| crystal | symmetry | case | functional | remark | result |
|---|---|---|---|---|---|
| Hf<sub>2</sub>TaGe<sub>2</sub> | P4/mbm, No. 127 | - | PBEsol | - | density of states within about 0.4 eV of the Fermi energy 0.440 states/eV per atom |
| HRhS<sub>2</sub> | Pmn2<sub>1</sub>, No. 31 | two-dimensional structure, 1-layer-thick film | TM | - | ionisation energy 5.46 eV |
| nickel(II) stannate | R-3, No. 148 | - | r2SCAN | - | maximum site-projected spin moment 1.679 μB |
| Ta<sub>2</sub>WAl | P4/mmm, No. 123 | neutral Ta-on-W antisite defect, 32-atom cell, chemical potentials of the pure elements | PET-MAD-S 1.6 (machine-learned potential) | - | defect formation enthalpy ΔH<sub>f</sub> 0.04 eV |
| In<sub>4</sub>Al<sub>3</sub>P<sub>7</sub> | R3m, No. 160 | neutral vacant In site (site 4 of 4), calculated in a cell of 42 atoms | r2SCAN | doubtful | total magnetic moment per cell 1 μB |
| ordered CdSe<sub>0.2</sub>Te<sub>0.8</sub>(100) slab | I-4m2, No. 119 | 9.1-Å-thick slab | HSE03 | - | CBM depth below vacuum 3.82 eV |
| BaPb<sub>4</sub>Te<sub>5</sub> | Immm, No. 71 | - | HSE06 | - | volume per atom 36.4 A^3/atom |
| PtPd<sub>3</sub>Bi<sub>8</sub> | R-3, No. 148 | neutral Bi-on-Pd antisite defect, 24-atom cell, chemical potentials of the pure elements | PET-OMat-S (machine-learned potential) | - | defect formation enthalpy ΔH<sub>f</sub> 1.35 eV |
| Nb<sub>5</sub>In(110) slab | P4/mmm, No. 123 | 4.8-Å-thick slab | HSE06 | - | E<sub>vac</sub> − E<sub>F</sub> 4.52 eV |
| Pt<sub>3</sub>Ag<sub>2</sub> | - | film, in (0001) orientation,, t ≈ 12 Å, outermost Pt atoms replaced with Ru | r2SCAN | doubtful | E<sub>vac</sub> − E<sub>F</sub> 5.37 eV |
| TiIrCoAl | F-43m | Cu substituting for Ir, 1 in 8 | BEEF-vdW | doubtful: the average over energy may be far from the value at the Fermi level itself, and can even change the other way | spin polarisation in the vicinity of the Fermi level 42.22 % |
| T′-phase lanthanum copper oxide | - | substitutional Sc on the La site, 1 out of 10 | HSE06 | - | density of states within about 0.4 eV of the Fermi energy 0.093 states/eV per atom |